| Formula | Functional | Harmonic heat capacity at 298 K by r2SCAN, per volume [MJ/(m³·K)] |
|---|---|---|
| rock-salt AlN | r2SCAN | 3.17 |